[r2SCAN+U] monoclinic CaMn5O7 in P21/m: electrons per atom (filled shells, Mn 3d) = 5.1, band centre from the valence band top (filled shells, Mn 3d) = -3.47 eV, electrons per atom (filled shells, O 2p) = 5.2, band centre from the valence band top (filled shells, O 2p) = -3.94 eV
[r2SCAN] Ce2NHCl2 in Ibam: electrons per atom (filled shells, Ce 5d) = 1.4, band centre from the valence band top (filled shells, Ce 5d) = -4.15 eV, electrons per atom (filled shells, Ce 4f) = 1.2, band centre from the valence band top (filled shells, Ce 4f) = -0.46 eV, electrons per atom (filled shells, N 2p) = 3.8, band centre from the valence band top (filled shells, N 2p) = -2.98 eV
[r2SCAN] ScTa2S4 in Imm2: electrons per atom (filled shells, Sc 3d) = 1.9, band centre from the valence band top (filled shells, Sc 3d) = -3.22 eV, electrons per atom (filled shells, Ta 5d) = 4.0, electrons per atom (filled shells, S 3p) = 4.5, band centre from the valence band top (filled shells, S 3p) = -5.19 eV
[r2SCAN+rVV10] orthorhombic Sr4AsS2 in Cmcm: electrons per atom (filled shells, As 4s) = 1.8, band centre from the valence band top (filled shells, As 4s) = -9.98 eV, electrons per atom (filled shells, As 4p) = 4.9, band centre from the valence band top (filled shells, As 4p) = -1.93 eV, electrons per atom (filled shells, S 3p) = 5.4, band centre from the valence band top (filled shells, S 3p) = -3.87 eV
[r2SCAN] rhombohedral RbTeF6 in R-3m: electrons per atom (filled shells, F 2p) = 5.5, band centre from the valence band top (filled shells, F 2p) = -4.92 eV
[r2SCAN] RaFeAsO in P4/nmm: electrons per atom (filled shells, O 2p) = 5.3, band centre from the Fermi level (filled shells, O 2p) = -1.09 eV
[r2SCAN] tetragonal Ce3Ir2B2N3 in I4/mmm: electrons per atom (filled shells, Ce 5d) = 1.7, band centre from the Fermi level (filled shells, Ce 5d) = -3.20 eV, electrons per atom (filled shells, Ce 4f) = 1.1, band centre from the Fermi level (filled shells, Ce 4f) = -0.72 eV, electrons per atom (filled shells, Ir 5d) = 7.8, band centre from the Fermi level (filled shells, Ir 5d) = -3.51 eV
[r2SCAN+rVV10] monoclinic LiTl3Np2S6 in C2/m: electrons per atom (filled shells, S 3p) = 4.5, band centre from the valence band top (filled shells, S 3p) = -2.11 eV
[r2SCAN] orthorhombic CoRh4Ga3 in Pmmm: electrons per atom (filled shells, Ga 4p) = 2.1, band centre from the Fermi level (filled shells, Ga 4p) = -4.42 eV
[r2SCAN+rVV10] monoclinic Ag2U3S8 in C2/m: electrons per atom (filled shells, Ag 4d) = 9.8, band centre from the valence band top (filled shells, Ag 4d) = -3.54 eV, electrons per atom (filled shells, U 6d) = 2.5, electrons per atom (filled shells, U 5f) = 2.8, band centre from the valence band top (filled shells, U 5f) = -1.29 eV, electrons per atom (filled shells, S 3p) = 4.4
[r2SCAN] tetragonal CrMnFeGe in I-4m2: electrons per atom (filled shells, Cr 3d) = 5.0, band centre from the Fermi level (filled shells, Cr 3d) = -2.46 eV, electrons per atom (filled shells, Mn 3d) = 5.7, band centre from the Fermi level (filled shells, Mn 3d) = -2.92 eV, electrons per atom (filled shells, Fe 3d) = 6.7, band centre from the Fermi level (filled shells, Fe 3d) = -2.93 eV
[r2SCAN+rVV10] RbUS2 in R-3m: electrons per atom (filled shells, Rb 4p) = 6.0, band centre from the Fermi level (filled shells, Rb 4p) = -12.52 eV, electrons per atom (filled shells, U 6d) = 2.1, electrons per atom (filled shells, U 5f) = 3.1, band centre from the Fermi level (filled shells, U 5f) = -0.66 eV, electrons per atom (filled shells, S 3p) = 4.7
[r2SCAN] MnAl3 in Pnma: electrons per atom (filled shells, Mn 3d) = 5.8, band centre from the Fermi level (filled shells, Mn 3d) = -2.47 eV, electrons per atom (filled shells, Al 3p) = 2.2, band centre from the Fermi level (filled shells, Al 3p) = -4.21 eV
[r2SCAN] Co3Pt5 in Cmmm: electrons per atom (filled shells, Co 3d) = 7.6, band centre from the Fermi level (filled shells, Co 3d) = -2.73 eV, electrons per atom (filled shells, Pt 5d) = 9.0, band centre from the Fermi level (filled shells, Pt 5d) = -3.63 eV
[r2SCAN] monoclinic Rb3BiF7 in Cm: electrons per atom (filled shells, Rb 4p) = 6.0, band centre from the valence band top (filled shells, Rb 4p) = -8.74 eV, electrons per atom (filled shells, Bi 6s) = 1.5, band centre from the valence band top (filled shells, Bi 6s) = -8.07 eV, electrons per atom (filled shells, Bi 6p) = 0.9, band centre from the valence band top (filled shells, Bi 6p) = -4.58 eV
[r2SCAN] rhombohedral Na4UPu3S8 in R-3m: electrons per atom (filled shells, U 6d) = 2.1, electrons per atom (filled shells, U 5f) = 3.1, band centre from the valence band top (filled shells, U 5f) = -0.51 eV, electrons per atom (filled shells, Pu 6d) = 2.0, electrons per atom (filled shells, Pu 5f) = 5.4, band centre from the valence band top (filled shells, Pu 5f) = -1.04 eV